- ErCaKCl<sub>6</sub> in P-31c: r2SCAN+rVV10 shifted to the HSE06 gap real part of the refractive index at 589 nm with the electric field perpendicular to c 1.66, c-axis refractive index at 589 nm 1.65